Calculated properties

[HSE06] diamond-cubic Ge (Fd-3m), In on Ge's site next to S on Ge's site, at the measured lattice, charge 0, spin 1/2, about C3v symmetry, nucleus: Ge with 4 Ge at 2.45 to 2.46 Å, 2.45 Å from the atom with the most spin, mean of 6 alike (remark: the cell is far too small for this state; sensitive to the k-mesh; the isotropic part lacks core polarization): isotropic ⁷³Ge hyperfine coupling a = -6.56 MHz, axial ⁷³Ge hyperfine coupling b (A∥ = a + 2b) = -0.46 MHz